Calculated properties

With DFT (PBEsol), we obtain for Fe4Ir4Mn4Al3Ga [P-43m, no. 215] a density ρ of 11.02 g/cm3, an average nearest-neighbour interatomic distance of 2.547 Å, an a-axis length of 5.900 Å, an average bond length from Ga to its 8 closest atoms of 2.557 Å and an average bond length from Al to its 8 closest atoms of 2.554 Å. With r2SCAN meta-GGA, we obtain for Ni7PtCu [Fmm2, no. 42] a density ρ of 10.96 g/cm3, an average nearest-neighbour interatomic distance of 2.446 Å, an a-axis length of 3.560 Å, a unit-cell edge length b of 10.71 Å, a lattice parameter c of 10.64 Å and an average bond length from Ni to its 12 closest atoms of 2.509 Å. Calculations on Sr2CaTaO6 [C2/m, no. 12] with r2SCAN meta-GGA yield a density ρ of 5.642 g/cm3, an average nearest-neighbour interatomic distance of 2.119 Å, an a-axis length of 10.13 Å, a unit-cell edge length b of 5.875 Å, a lattice parameter c of 5.922 Å and a lattice parameter β (conventional cell) of 124.7 °. With r2SCAN meta-GGA, we obtain for La4Te3S5 [P2, no. 3] a density ρ of 5.698 g/cm3, an average nearest-neighbour interatomic distance of 2.899 Å, an a-axis length of 4.290 Å, a unit-cell edge length b of 8.699 Å, a lattice parameter c of 8.580 Å and a lattice parameter β (conventional cell) of 90.13 °. Calculations on Na2AlGaP2H2 [Cm, no. 8] with r2SCAN meta-GGA yield a density ρ of 2.505 g/cm3, an average nearest-neighbour interatomic distance of 2.006 Å, an a-axis length of 22.42 Å, a unit-cell edge length b of 3.846 Å, a lattice parameter c of 6.655 Å and a lattice parameter β (conventional cell) of 107.3 °. Calculations on InAl5Te3Se3 [Cm, no. 8] with r²SCAN+D3(BJ) yield a density ρ of 4.119 g/cm3, an average nearest-neighbour interatomic distance of 2.533 Å, an a-axis length of 17.47 Å, a unit-cell edge length b of 3.960 Å, a lattice parameter c of 10.58 Å and a lattice parameter β (conventional cell) of 106.7 °. With r2SCAN meta-GGA, we obtain for Hf5TiZr2O2 [I4/mmm, no. 139] a density ρ of 10.81 g/cm3, an average nearest-neighbour interatomic distance of 2.397 Å, an a-axis length of 6.355 Å, a lattice parameter c of 8.780 Å, an average bond length from Hf to its 2 closest atoms of 2.245 Å and an average bond length from Ti to its 2 closest atoms of 2.154 Å. With r2SCAN meta-GGA, we obtain for PdAuAgIn2 [P3m1, no. 156] a density ρ of 10.65 g/cm3, an average nearest-neighbour interatomic distance of 2.738 Å and an average bond length from In to its 6 closest atoms of 2.816 Å. With HSE06 hybrid DFT, we obtain for SrPb2B3P3O15 [C2] a density ρ of 5.054 g/cm3, an average nearest-neighbour interatomic distance of 1.613 Å, an a-axis length of 11.99 Å, a unit-cell edge length b of 6.920 Å, a lattice parameter c of 6.871 Å and a lattice parameter β (conventional cell) of 90.03 °. With r2SCAN meta-GGA, we obtain for Sr3CaIr2Au2In8 [Cm] a density ρ of 8.477 g/cm3, an average nearest-neighbour interatomic distance of 2.855 Å, an a-axis length of 9.004 Å, a unit-cell edge length b of 15.85 Å, a lattice parameter c of 5.938 Å and a lattice parameter β (conventional cell) of 112.4 °. Calculations on Mn2Ir2Ni5 [C2/m, no. 12] with r2SCAN meta-GGA yield a density ρ of 12.01 g/cm3, an average nearest-neighbour interatomic distance of 2.523 Å, an a-axis length of 11.03 Å, a unit-cell edge length b of 3.571 Å, a lattice parameter c of 5.813 Å and a lattice parameter β (conventional cell) of 107.9 °. With DFT (PBEsol), we obtain for Co4Pd3Pt3Ni2 [P1] a density ρ of 13.52 g/cm3, an average nearest-neighbour interatomic distance of 2.511 Å, an a-axis length of 5.283 Å, a unit-cell edge length b of 5.287 Å, a lattice parameter c of 6.857 Å and an average bond length from Pd to its 12 closest atoms of 2.660 Å.